Calculated properties

hcp Fe (P6_3/mmc), (0001) slab, 3.8 Å film by GGA-PBE (remark: doubtful) => average DOS within approximately ±0.2 eV of the Fermi level 1.907 states/eV per atom